Simulation summary

1. Sr7Sn2Bi2 [R-3m], temperature: 900, bands: hse06, doping: 19: Boltzmann transport in two models of scattering (r2SCAN's bands fitted to HSE06's, with spin-orbit coupling) two-signed thermopower at 900 K -139 μV/K
2. intermetallic Zr2Ni2InBi [I-42d, #122], temperature: 900, bands: hse06, doping: 19: Boltzmann transport in two models of scattering (r2SCAN's bands fitted to HSE06's, with spin-orbit coupling) two-signed thermopower at 900 K -127 μV/K